Ga2InRu in Pmn21 by r2SCAN+rVV10 → compression modulus 116 GPa
NaZn13 in Fm-3c by r²SCAN → total magnetic moment per atom 0.00 μB per atom
ScAgTe2 in P-421m by Boltzmann equation in r2SCAN → wave-like tunneling fraction of the lattice thermal conductivity at 300 K from the Boltzmann transport equation with r2SCAN 13.21 %, r2SCAN Boltzmann-transport lattice thermal conductivity anisotropy (highest/lowest direction) at 300 K 1.08, κ_lat along the lowest-conductivity axis (T = 300 K, BTE, r²SCAN) 1.02 W/mK, mean relative phonon linewidth at 300 K (BTE, r2SCAN) 4.48 %, isotropic average of the lattice thermal conductivity tensor at 300 K (Boltzmann transport, r2SCAN meta-GGA) 1.08 W/mK
SmY2Ta3O12 in P2/c by r²SCAN → ε(0) 15.7
Be4Si3P2Se3 in P-4m2, (100) surface by r²SCAN (remark: may be polar) → E_surf 0.99 J/m²
Pt3B8S14 in P-3 by r2SCAN+rVV10 → modulus of elasticity in shear 26 GPa, tensile modulus 67 GPa
w-BN in P63mc, carriers: holes by PBEsol, with HSE06's band energies → acoustic scattering fraction of the p-type resistivity ρ_ac/ρ (nearest 5%) 60 %, HSE06 valence-band density-of-states mass 1.20 m0
Cu2B2Se3S in Pmn21 by HSEsol → V/N 15.9 Å3/atom
ordered Ga0.5Al0.5BO3 in R-3 by r²SCAN → modulus of elasticity in shear 134 GPa, tensile modulus 334 GPa
Ga3N2O2F11 in C2/c by HSE06 → calculated smallest direct gap 5.16 eV
BiYRa2O6 in Fm-3m, temperature: 900, bands: hse06, carriers: electrons, doping: 19 by strained cells' levels (r2SCAN, without spin-orbit coupling) → electron DP constant 6.0 eV
BeAc2O4 in P21/c by r²SCAN → ΔE_f -3.42 eV/atom
IrMn7O16 in Cmmm by r2SCAN+U → volumetric mass density 6.05 g/cm3, energy above the lowest-energy combination of other phases 14 meV/atom, N(E_F) 0.10 per eV per atom
Sc2Y2Te3Se2S2 in P-1, temperature: 600, bands: hse06, carriers: holes, doping: 19 by r2SCAN's bands fitted to HSE06's (with spin-orbit coupling) → band gap used in the calculation (HSE06 with spin-orbit coupling) 0.59 eV
CsGe7P15 in R3m, temperature: 300 by r2SCAN+rVV10 → lattice thermal conductivity κ_L in the c direction at 300 K from the phonon BTE with the r2SCAN functional 7.69 W/mK
AlBS3 in Cmc21 by HSE06+D3 → calculated smallest direct gap 1.68 eV, volumetric mass density 2.67 g/cm3, energy above the lowest-energy combination of other phases 71 meV/atom
AlLiSi2As4 in I-4 by r²SCAN → compression modulus 66 GPa
ordered Hf0.5Ti0.5O2 in I41/amd by r²SCAN → electronic dielectric constant 4.63, lowest optical phonon frequency ω_opt(Γ) 105 cm^-1, highest zone-centre phonon wavenumber with the longitudinal-optical (LO) correction 928 cm^-1
ScAl2N3 in Cmc21 by r²SCAN → volumetric mass density 3.39 g/cm3, energy above the lowest-energy combination of other phases 119 meV/atom, energy of cohesion 5.96 eV/atom
zinc nitride in R-3c by HSE06 → calculated smallest direct gap 0.98 eV, volumetric mass density 6.57 g/cm3 [observed: Zn3N2 (Ia-3): optical gap 1.52 eV (film, direct transition assumed, optical absorption); Zn3N2 (cubic D5_3 type, Ia-3): density 6.22 g/cm³]
hafnium carbodiimide in Pbcn by r²SCAN → volumetric mass density 3.80 g/cm3, energy above the lowest-energy combination of other phases 25 meV/atom, energy of cohesion 6.45 eV/atom
PbRhMg5 in P4/mmm by r²SCAN → total magnetic moment per atom 0.00 μB per atom
Li18ZnNi3Mn4C8O24F18 in P3 by r²SCAN → V/N 8.9 Å3/atom
Lu2SnC in R-3m, spin-orbit: if heavy by Ziman's formula (on r2SCAN's electron-phonon coupling, with PBEsol's spin-orbit correction) → relative increase in electron-phonon resistivity with temperature at 300 K in r²SCAN (spin-orbit correction included, if any) 0.341 % per K
Sc3TiTa2 in P4mm by r²SCAN → total magnetic moment per atom 0.00 μB per atom
Nd2Zr3O9 in P-1 by r²SCAN → volumetric mass density 6.38 g/cm3, energy above the lowest-energy combination of other phases 8 meV/atom
FeHfTe in F-43m by r2SCAN+rVV10 → ΔE_f -0.37 eV/atom
BiSb3SiTe3 in C2/m by r2SCAN+rVV10 → volumetric mass density 6.11 g/cm3, energy above the lowest-energy combination of other phases 27 meV/atom, energy of cohesion 3.02 eV/atom, N(E_F) 0.01 per eV per atom
Sc2SiBSe in R3m by GGA-PBEsol → ΔE_f -1.11 eV/atom
half-Heusler PbAuLa by r2SCANh → V/N 29.0 Å3/atom
BeNi2 in I4/mmm by r²SCAN → volumetric mass density 7.57 g/cm3, energy above the lowest-energy combination of other phases 30 meV/atom, energy of cohesion 4.65 eV/atom, N(E_F) 0.52 per eV per atom
Ag2ZnIn7 in I4/mmm, (110) surface by r²SCAN → electron work function 4.06 eV